1. SrRh<sub>2</sub>Ge (space group Cmcm): DFT (r2SCAN) reflectance (450 nm) 44 %, reflectance (550 nm) 47 %, reflectance (633 nm) 50 %, reflectance (650 nm) 51 %
2. calcium selenate (CaSeO<sub>4</sub>) (space group P2<sub>1</sub>/c): DFT (r2SCAN) energy above hull 31 meV/atom, cohesive energy 4.45 eV/atom, density 3.55 g/cm³; vs measured: CaSeO4 (tetragonal, I41/a): density 3.93 g/cm³
3. AgHgCl (space group Pmn2<sub>1</sub>): r2SCAN+rVV10 energy above hull 57 meV/atom, cohesive energy 2.18 eV/atom, density 8.11 g/cm³, formation energy with spin-orbit coupling -0.426 eV/atom
4. MgNiIn3 (space group P21/m): DFT (r2SCAN) absorption of a small sphere in water (400 to 700 nm) 12 μm²/μm³, absorption of a small sphere in water (700 to 1350 nm) 3.1 μm²/μm³
5. TiTa3B8 (space group P6/mmm): DFT (r2SCAN) states at Fermi level with spin-orbit coupling 0.26 per eV per atom, cohesive energy with spin-orbit coupling 7.19 eV/atom
6. ReIr<sub>3</sub> (space group P6<sub>3</sub>/mmc): DFT (r2SCAN) electrons per atom (filled shells, Re 5d) 5.9, band centre from the Fermi level (filled shells, Re 5d) -4.12 eV, electrons per atom (filled shells, Ir 5d) 7.8, band centre from the Fermi level (filled shells, Ir 5d) -4.39 eV
7. Ba<sub>3</sub>Ag<sub>3</sub>Zn<sub>8</sub> (space group Immm): DFT (r2SCAN) states at the Fermi level 0.53 per eV per atom
8. TiNiPt<sub>2</sub> (space group I4/mmm): DFT (r2SCAN) states at the Fermi level 0.54 per eV per atom
9. US₄I (space group P-1): r2SCAN+rVV10 nearest neighbours (S–S) 2.05 Å, nearest neighbours (U–S) 2.71 Å, nearest neighbours (U–I) 3.33 Å
10. InTi<sub>2</sub>(PO<sub>4</sub>)<sub>3</sub> (space group R-3c): r2SCAN+U field gradient Vzz (In) -5.39 ×10²¹ V/m², field gradient's asymmetry (In) 0.00, quadrupole coupling size (In) 101 MHz, highest NQR line (In) 16.8 MHz, field gradient Vzz (Ti) -1.01 ×10²¹ V/m², field gradient's asymmetry (Ti) 0.00
11. InTaVO<sub>6</sub> (space group C2/c): r2SCAN+U shifted to the HSE06 gap computed onset above band gap 0.01 eV, onset of direct absorption at 10 per μm 4.46 eV, direct absorption at 589 nm 0.00 per μm, efficiency of an ideal solar cell 0.5 μm thick by direct absorption 8.7 %
12. CuPdO<sub>2</sub> (space group Pmmm): r2SCAN+U states at the Fermi level 0.14 per eV per atom